Calculated properties

According to r2SCAN, rhombohedral Ge₂MoN₄ (R3m) has a total magnetic moment per atom of 0.00 Bohr magnetons per atom.
At the r2SCAN level, ScFeSi (P-62m) shows a total magnetic moment per atom of 0.00 Bohr magnetons per atom.
At the r2SCAN level, orthorhombic B₄HoMn (Pbam) (remark: 4f moments left out) shows a total magnetic moment per atom of 0.00 Bohr magnetons per atom.
At the r2SCAN level, MnNi2 (I4/mmm) shows a total magnetic moment per atom of 0.00 Bohr magnetons per atom.
At the HSE06 level, LaNdAcMnPO3Te (R-3m) (remark: 4f moments left out) shows a total magnetic moment per atom of 0.00 Bohr magnetons per atom.
According to r2SCAN, cubic Au₄Cs₃Rb (Im-3m) has a total magnetic moment per atom of 0.00 Bohr magnetons per atom.
At the r2SCAN level, hexagonal N₂Re (P-6m2) shows a total magnetic moment per atom of 0.00 Bohr magnetons per atom.
According to r2SCAN, orthorhombic Al₉Mn₄ (Fmm2) has a total magnetic moment per atom of 0.00 Bohr magnetons per atom.
At the r²SCAN+rVV10 level, Zn4As2Se (P2/m) shows a total magnetic moment per atom of 0.00 Bohr magnetons per atom.
According to r2SCAN, tetragonal In₃N (P-4m2) has a total magnetic moment per atom of 0.00 Bohr magnetons per atom.
According to r²SCAN+rVV10, (NH4)4P4O12 (Cmce) has a total magnetic moment per atom of 0.00 Bohr magnetons per atom.
At the r²SCAN+rVV10 level, La2SbO5 (Pc) shows a total magnetic moment per atom of 0.00 Bohr magnetons per atom.
According to r2SCAN, TiTaFe6 (P-6m2) has a total magnetic moment per atom of 1.50 Bohr magnetons per atom.
At the r²SCAN+rVV10 level, orthorhombic LiS₄ScZn₂ (Pmn2₁) shows a total magnetic moment per atom of 0.00 Bohr magnetons per atom.
According to PBEsol, tetragonal Co₂Ga₄Li₃Pt₇ (P4/nmm) (remark: the magnetic order is undecided) has a total magnetic moment per atom of 0.00 Bohr magnetons per atom.
At the r2SCAN level, tetragonal TeW₃ (P4/nmm) shows a total magnetic moment per atom of 0.00 Bohr magnetons per atom.